Computed values

Sr3HfTi2O9 in P4/mmm, +4.5% shear strain between [100] and [001]
functional: PBE
shear stress: 4.307 GPa

GeGa2Te4 in R3m, +0.8% biaxial strain in the (0001) plane
functional: rev-vdW-DF2
atomic volume: 27.3 Å3/atom